Computed values

cubic Co2VZn (Fm-3m, cubic) by TM → formation energy from the elements -0.19 eV atom⁻¹
SnCd4Se4Te (R3m) by HSE06 (remark: doubtful: it includes the strain energy of another functional's geometry) → formation energy from the elements -0.52 eV atom⁻¹
TaNi6Sn (P4/mmm) by PET-OMat-S (machine-learned potential) → formation energy from the elements -0.27 eV atom⁻¹
monoclinic BKMgO3 (C2/c, monoclinic) by LDA → formation energy from the elements -2.74 eV atom⁻¹